First-principles data

wolframite-type NiMoO₄ (P2/c), hafnium substitutional on molybdenum, 1 in 4 by PBEsol (remark: not the ground state) -> net spin moment of the cell 6 μB, largest spin moment on one atom 1.289 μB
Ba₃NF₃ (010) surface (P2₁/m), 6.0 Å film by HSE06 -> ionization potential 3.6 eV